[LDA] ordered SnS₀.₅Se₀.₅ in P4/mmm: volume = 24.4 Å3/atom
[r2SCAN+SOC] PtCo₄Al₅ intermetallic in P4/m: mean density of states in a window of roughly ±0.2 eV centred on EF = 0.341 states/eV per atom, highest spin magnetic moment among all atomic sites = 0.634 μ_B, maximum on-site orbital magnetic moment (absolute value) = 0.017 μ_B
[BEEF-vdW] C₆H₁₁AuCl₂S₃ in P2₁2₁2₁, +1% [001] uniaxial strain: theoretical band-gap energy = 3.40 eV
[PBEsol] Fe₂BC₃ in Fmm2, in the unit cell of Ru₂BC₃: mean density of states in a window of roughly ±0.4 eV centred on EF = 0.697 states/eV per atom, spin polarization around the Fermi energy = -63.66 %, highest spin magnetic moment among all atomic sites = 2.477 μ_B